First-principles data

Zr$_3$Si$_5$/Si interface with 1/3 ML Al in plane 2 and a doping concentration of 3 × 10²⁰ cm⁻³ / PBEsol / ideal work of adhesion 2.69 J m⁻² / penetration of E$_F$ into the bands of the slab 0.00 eV
TiC electrode on a HfO$_2$/SiO$_2$ bilayer (2.1 nm/0.5 nm) with the oxygen plane missing 3 of its atoms, the contact plane missing 4 and the second plane containing 3 nitrogen / PBEsol / ideal work of adhesion 9.78 J m⁻²
B-type CoSi$_2$ contact to 2.4 × 10²⁰ cm⁻³ doped Si with 1/3 monolayer of Al in atomic plane 1 / PBEsol / ideal work of adhesion 3.10 J m⁻² / penetration of E$_F$ into the bands of the slab 0.00 eV
Ru (10-11) TB + Be + Cu / PBE / ideal work of adhesion 4.69 J m⁻² / embrittling potency of the solute 0.530 eV per solute / segregation energy of the most weakly bound solute -0.542 eV / grain boundary excess length 0.831 Å